harmonic transition-state theory on r²SCAN+rVV10//rev-vdW-DF2 gives the dissociation of adsorbed CH2CHCH(CH2)O into adsorbed CH2CH(O)CHCH and H on Ir(111) (remark: the same calculation in rev-vdW-DF2 missed its lab check on barriers) a log₁₀ of the forward rate constant k_f (s⁻¹) at 200 °C of 8.8, a log₁₀ of the forward rate constant k_f (s⁻¹) at 300 °C of 9.6, a log₁₀ of the forward rate constant k_f (s⁻¹) at 400 °C of 10.1 and a log10 of the reverse reaction rate per site in s⁻¹ at unit coverages and 300 °C of 7.5.
harmonic transition-state theory on RPBE//rev-vdW-DF2 predicts that the reaction Al(CH3CH(CH2)CH3)2(N(CH3)2)* → Al(CH3CH(CH2)CH3)(N(CH3)2)* + CH3CH(CH2)CH3* on Al/Sc-terminated Al3Sc(111) has a log₁₀ of the forward rate constant k_f (s⁻¹) at 200 °C of 7.0, a log₁₀ of the forward rate constant k_f (s⁻¹) at 300 °C of 8.1, a log₁₀ of the forward rate constant k_f (s⁻¹) at 400 °C of 8.8, a log10 of the reverse reaction rate per site in s⁻¹ at unit coverages and 300 °C of 4.6 and a log10 of the probability of reaction per surface impingement from the gas at 300 °C of -11.7.
harmonic transition-state theory on rev-vdW-DF2 predicts that the reaction AlH2(N(CH3)3)* → AlH2* + N(CH3)3* on Al/Co-terminated CoAl(110) (remark: this method missed its lab check on barriers) has a log₁₀ of the forward rate constant k_f (s⁻¹) at 200 °C of 5.5, a log₁₀ of the forward rate constant k_f (s⁻¹) at 300 °C of 6.9, a log₁₀ of the forward rate constant k_f (s⁻¹) at 400 °C of 7.8 and a log10 of the reverse reaction rate per site in s⁻¹ at unit coverages and 300 °C of 9.2.
harmonic transition-state theory on r²SCAN+rVV10//rev-vdW-DF2 predicts that the reaction Mo(N(CH3)2)2* + O* → Mo(CH3NCH2)(N(CH3)2)* + OH* on Mo(111) (remark: the same calculation in rev-vdW-DF2 missed its lab check on barriers) has a common logarithm of the rate constant of the forward reaction in s⁻¹ per site, at 200 °C and unit coverages of 4.4, a common logarithm of the rate constant of the forward reaction in s⁻¹ per site, at 300 °C and unit coverages of 5.9, a common logarithm of the rate constant of the forward reaction in s⁻¹ per site, at 400 °C and unit coverages of 6.9 and a log10 of the reverse reaction rate per site in s⁻¹ at unit coverages and 300 °C of 8.2.
harmonic transition-state theory on optB88-vdW//rev-vdW-DF2 gives the reaction Ir(Cp)* → Ir(cyclo[CCHCHCHCH])* + H* on Si-terminated IrSi(011) (axes b < a < c) (remark: the same calculation in rev-vdW-DF2 missed its lab check on barriers) a log₁₀ of the forward rate constant k_f (s⁻¹) at 200 °C of -3.3, a log₁₀ of the forward rate constant k_f (s⁻¹) at 300 °C of -0.6, a log₁₀ of the forward rate constant k_f (s⁻¹) at 400 °C of 1.3 and a log10 of the reverse reaction rate per site in s⁻¹ at unit coverages and 300 °C of 3.8.
harmonic transition-state theory on r²SCAN+rVV10//rev-vdW-DF2 gives the reaction PH2* → PH* + H* on Si-terminated tetragonal MoSi2(112) (remark: the same calculation in rev-vdW-DF2 missed its lab check on barriers) a log₁₀ of the forward rate constant k_f (s⁻¹) at 200 °C of 6.8, a log₁₀ of the forward rate constant k_f (s⁻¹) at 300 °C of 7.7, a log₁₀ of the forward rate constant k_f (s⁻¹) at 400 °C of 8.4 and a log10 of the reverse reaction rate per site in s⁻¹ at unit coverages and 300 °C of 3.5.
harmonic transition-state theory on rev-vdW-DF2 predicts that decomposition of adsorbed CHNH2 to adsorbed NH2 and adsorbed CH on Al/Rh-terminated RhAl(110) (remark: this method missed its lab check on barriers) has a log₁₀ of the forward rate constant k_f (s⁻¹) at 200 °C of 3.3, a log₁₀ of the forward rate constant k_f (s⁻¹) at 300 °C of 4.9, a log₁₀ of the forward rate constant k_f (s⁻¹) at 400 °C of 6.1 and a log10 of the reverse reaction rate per site in s⁻¹ at unit coverages and 300 °C of 5.7.
harmonic transition-state theory on r²SCAN+rVV10//rev-vdW-DF2 gives the reaction Ru(C2H5)Cp(CO)2* → Ru(C2H5)Cp(CO)* + CO* on Ru(0001) precovered with 1.9 (Cp) per nm² (A = 1.59 nm²) (remark: the same calculation in rev-vdW-DF2 missed its lab check on clean surfaces' barriers; may be too fast, as any rise to the separated fragments isn't counted) a log₁₀ of the forward rate constant k_f (s⁻¹) at 200 °C of 11.7, a log₁₀ of the forward rate constant k_f (s⁻¹) at 300 °C of 12.0, a log₁₀ of the forward rate constant k_f (s⁻¹) at 400 °C of 12.2 and a log10 of the reactive sticking coefficient at 300 °C, neglecting site blocking by the layer of 0.0.
harmonic transition-state theory on r²SCAN+rVV10//rev-vdW-DF2 gives the elementary step Ni(CH3N(CH2)CH2CH2N(CH3)CH3)(ads) → Ni(ads) + CH3N(CH2)CH2CH2N(CH3)CH3(ads) on the mixed Ni/Si-terminated NiSi(111) surface (remark: the same calculation in rev-vdW-DF2 missed its lab check on barriers; the surface itself rearranges) a log₁₀ of the forward rate constant k_f (s⁻¹) at 200 °C of 3.6, a log₁₀ of the forward rate constant k_f (s⁻¹) at 300 °C of 5.1 and a log₁₀ of the forward rate constant k_f (s⁻¹) at 400 °C of 6.2.
harmonic transition-state theory on r²SCAN+rVV10//rev-vdW-DF2 predicts that the reaction Ni(CH2CHCH2)* → Ni* + CH2CHCH2* on Al/Ni-terminated NiAl(110) (remark: the same calculation in rev-vdW-DF2 missed its lab check on barriers) has a log₁₀ of the forward rate constant k_f (s⁻¹) at 200 °C of -2.2, a log₁₀ of the forward rate constant k_f (s⁻¹) at 300 °C of 0.2, a log₁₀ of the forward rate constant k_f (s⁻¹) at 400 °C of 1.9 and a log10 of the reverse reaction rate per site in s⁻¹ at unit coverages and 300 °C of 9.4.
harmonic transition-state theory on optB88-vdW//rev-vdW-DF2 gives the MoCl2* + H* -> MoCl* + HCl* step on the Si-terminated Mo5Si3(110) slab (remark: the same calculation in rev-vdW-DF2 missed its lab check on barriers; only an estimate, as no saddle converged) a common logarithm of the rate constant of the forward reaction in s⁻¹ per site, at 200 °C and unit coverages of -7.1, a common logarithm of the rate constant of the forward reaction in s⁻¹ per site, at 300 °C and unit coverages of -3.1, a common logarithm of the rate constant of the forward reaction in s⁻¹ per site, at 400 °C and unit coverages of -0.3 and a log10 of the reverse reaction rate per site in s⁻¹ at unit coverages and 300 °C of 12.6.
harmonic transition-state theory on RPBE//rev-vdW-DF2 gives the reaction Al(N(CH3)2)(acac)* → Al(N(CH3)2)* + acac* on Al-terminated θ-CuAl2(001) (acac: acetylacetonate) (remark: DFT didn't follow the whole path) a log₁₀ of the forward rate constant k_f (s⁻¹) at 200 °C of -0.1, a log₁₀ of the forward rate constant k_f (s⁻¹) at 300 °C of 2.2 and a log₁₀ of the forward rate constant k_f (s⁻¹) at 400 °C of 3.7.
harmonic transition-state theory on r²SCAN+rVV10//rev-vdW-DF2 gives the CCHCHCCHO + O → CCHCHCCO + OH reaction with all species adsorbed on Rh(211) (remark: the same calculation in rev-vdW-DF2 missed its lab check on barriers; the slab's lower magnetic state isn't used) a common logarithm of the rate constant of the forward reaction in s⁻¹ per site, at 200 °C and unit coverages of -1.8, a common logarithm of the rate constant of the forward reaction in s⁻¹ per site, at 300 °C and unit coverages of 0.9, a common logarithm of the rate constant of the forward reaction in s⁻¹ per site, at 400 °C and unit coverages of 2.7 and a log10 of the reverse reaction rate per site in s⁻¹ at unit coverages and 300 °C of -1.8.
harmonic transition-state theory on rev-vdW-DF2 predicts that hydrogen transfer from adsorbed CH3CHCH to the N-terminated ε-TaN(10-11) surface to form adsorbed CH3CCH (remark: this method missed its lab check on barriers) has a log₁₀ of the forward rate constant k_f (s⁻¹) at 200 °C of 9.5, a log₁₀ of the forward rate constant k_f (s⁻¹) at 300 °C of 10.3, a log₁₀ of the forward rate constant k_f (s⁻¹) at 400 °C of 10.8 and a log10 of the reverse reaction rate per site in s⁻¹ at unit coverages and 300 °C of 2.0.
harmonic transition-state theory on RPBE//rev-vdW-DF2 predicts that the reaction SiH3SiHSiH3* → SiH3SiH* + SiH3* on Si-terminated C49-TiSi2(021) (axes a < c < b) (remark: the saddle has no imaginary mode on a rigid slab) has a log₁₀ of the forward rate constant k_f (s⁻¹) at 200 °C of 8.6, a log₁₀ of the forward rate constant k_f (s⁻¹) at 300 °C of 9.3, a log₁₀ of the forward rate constant k_f (s⁻¹) at 400 °C of 9.9 and a log10 of the reverse reaction rate per site in s⁻¹ at unit coverages and 300 °C of 7.0.
harmonic transition-state theory on RPBE//rev-vdW-DF2 predicts that the reaction Al(CH3CH(CH2)CH3)2Br* → Al(CH3CH(CH2)CH3)Br* + CH3CH(CH2)CH3* on Al-terminated Al3Ti(110) (remark: no saddle, as the path falls straight to the products) has a log₁₀ of the forward rate constant k_f (s⁻¹) at 200 °C of 12.7, a log₁₀ of the forward rate constant k_f (s⁻¹) at 300 °C of 12.7, a log₁₀ of the forward rate constant k_f (s⁻¹) at 400 °C of 12.7, a log10 of the reverse reaction rate per site in s⁻¹ at unit coverages and 300 °C of 7.1 and a log10 of the probability of reaction per surface impingement from the gas at 300 °C of -6.7.
harmonic transition-state theory on r²SCAN+rVV10//rev-vdW-DF2 predicts that *Mo(OH)Cl4 → *MoCl4 + *OH on β-Mo2N(001) (Mo/N-terminated) (remark: the same calculation in rev-vdW-DF2 missed its lab check on barriers; may include the slab's own magnetism) has a log₁₀ of the forward rate constant k_f (s⁻¹) at 200 °C of 2.8, a log₁₀ of the forward rate constant k_f (s⁻¹) at 300 °C of 4.6, a log₁₀ of the forward rate constant k_f (s⁻¹) at 400 °C of 5.9 and a log10 of the reverse reaction rate per site in s⁻¹ at unit coverages and 300 °C of 0.8.
harmonic transition-state theory on rev-vdW-DF2 predicts that the splitting of adsorbed Si2H6 into adsorbed SiH3SiH2 and one hydrogen adatom on Si-terminated CoSi2(111) with silicon predeposited at an areal density of 16.1 atoms/nm² (A = 1.12 nm²) (remark: this method missed its lab check on clean surfaces' barriers) has a log₁₀ of the forward rate constant k_f (s⁻¹) at 200 °C of 7.0, a log₁₀ of the forward rate constant k_f (s⁻¹) at 300 °C of 7.9, a log₁₀ of the forward rate constant k_f (s⁻¹) at 400 °C of 8.5, a log10 of the reverse reaction rate per site in s⁻¹ at unit coverages and 300 °C of 0.6 and a log10 of the probability of reaction per surface impingement from the gas at 300 °C of -4.4.
harmonic transition-state theory on rev-vdW-DF2 predicts that decomposition of adsorbed Ti(NH2)(HI) to adsorbed Ti(NH2) and adsorbed HI on N/Ti-terminated TiN(100) (remark: this method missed its lab check on barriers) has a log₁₀ of the forward rate constant k_f (s⁻¹) at 200 °C of 5.9, a log₁₀ of the forward rate constant k_f (s⁻¹) at 300 °C of 7.3 and a log₁₀ of the forward rate constant k_f (s⁻¹) at 400 °C of 8.3.
harmonic transition-state theory on optB88-vdW//rev-vdW-DF2 gives the surface reaction Cu(acac)2(ads) + O(ads) → Cu(CH3C(O)CHC(CH2)O)(acac)(ads) + OH(ads) on Cu(111) (acac: acetylacetonate) (remark: the same calculation in rev-vdW-DF2 missed its lab check on barriers; the barrier may be too low, as DFT didn't follow the whole path; a lower minimum lies just before the saddle) a common logarithm of the rate constant of the forward reaction in s⁻¹ per site, at 200 °C and unit coverages of 8.5, a common logarithm of the rate constant of the forward reaction in s⁻¹ per site, at 300 °C and unit coverages of 9.1 and a common logarithm of the rate constant of the forward reaction in s⁻¹ per site, at 400 °C and unit coverages of 9.5.